Calculated properties

compound; system; method; remark; result
wurtzite-type GaN with strontium substituted on 4.17% and germanium on 4.17% of the cation sites; stress-free, one quasi-random Ga44Sr2Ge2N48 cell; HSE06 hybrid DFT; not checked against measurements; "unit-cell dimension a 3.213 Å; c-axis lattice parameter 5.218 Å"
Ta(110) + 3.3 F nm⁻² (terrace); etch step *TaF + *F → TaF2(g) (the Ta is an adatom, and takes F from the terrace), 1.23 nm² cell; transition-state theory on rev-vdW-DF2//r²SCAN+rVV10; "not checked against measurements; a higher saddle may lie on the way; its electronic state is in doubt; the products lie above the transition state"; "log10 k for crossing the barrier at 25 °C (k in s⁻¹) 3.9; log10 k for crossing the barrier at 250 °C (k in s⁻¹) 7.7; log10 k for crossing the barrier at 600 °C (k in s⁻¹) 9.7"
transition state for the gas-phase ligand-exchange reaction Ti(CH3)Br3 + Al(CH3)3 → Ti(CH3)2Br2 + Al(CH3)2Br; singlet path, step 1 of 2; ωB97X-D3(BJ); -; "imaginary frequency magnitude 76 cm-1; Hirshfeld partial charge summed over the first reactant's atoms 0.19 e"
Zr(C2H5)Cl3(ads) → Zr(C2H4)Cl3(ads) + H(ads) on Al-terminated D023-ZrAl3(110); -; rev-vdW-DF2; this method puts whole depositions too far uphill; ΔE of reaction with adsorbates at infinite separation -0.02 eV